First-principles data

Crystal & Space group & Case & Functional & Remark & Harmonic average of the effective mass of holes over crystal directions [mₑ] \\
\hline
K$_5$AgO$_2$Se & P4/mmm & [001] axis strained uniaxially by +2% & DFT (PBEsol) & doubtful & 2.157 \\